[r²SCAN] tetragonal NiOTe (P4/nmm), nitrogen substitutional on oxygen (NO), dopant: N, 25%: N(E) within ~0.4 eV of E_F = 0.651 states/eV per atom
[GGA-PBEsol] tetragonal AsTiZr (I4/mmm), (100) facet, t_film = 5.6 Å: WF = 3.75 eV
[r2SCAN+D3(BJ)] tetragonal MoO6Sc2 (P4_2/mnm), neutral molybdenum vacancy (VMo), supercell of 36 atoms: theoretical largest energy gap near the Fermi level = 0.903 eV, theoretical energy separation between the highest filled and lowest empty states = 0.903 eV
[r²SCAN] monoclinic SeTe2Zn3 (Cc), (010) facet, t_film = 12.6 Å: CBM depth below vacuum = 3.47 eV
[PET-MAD-S 1.6 (machine-learned potential)] Sr3Ca4 (I4/mmm), (001) surface, 15.1 Å film: E_surf = 0.38 J m⁻²
[r²SCAN] quadruple perovskite Cu3Fe4O12Sr, neutral oxygen vacancy (VO), supercell of 40 atoms (remark: doubtful): N(E) within ~0.4 eV of E_F = 0.193 states/eV per atom, spin polarization around the Fermi energy = 8.46 %, net spin magnetisation per cell = 28 μB, largest on-site spin moment = 3.665 μB
[GGA-PBEsol] Cu4ZnCdGe2S4Te4 (P1): atomic volume = 22.7 A^3/atom
[r2SCAN+D3(BJ)] orthorhombic AgAl2MgSr (Imm2), neutral strontium vacancy (VSr), pure-element reservoirs, 25-atom supercell: E_form = 3.50 eV
[GGA-PBEsol] Sc2Ni4Pt4ZnAu (Pmm2): N(E) within ~0.4 eV of E_F = 0.732 states/eV per atom, enthalpy of mixing ΔH_mix from the Imm2 end members ScNi2Pt2Au and ScNi2Pt2Zn = -6.989 meV atom⁻¹
[r²SCAN] NbRu3 (I4/mmm), (100) surface, 5.8 Å film: E_surf = 2.96 J m⁻²
[HSE06] tetragonal BCrO4 (I-4): net magnetic moment μ = 0.17 μB per atom
[r²SCAN] gamma-caesium lead iodide: theoretical band-gap energy = 2.88 eV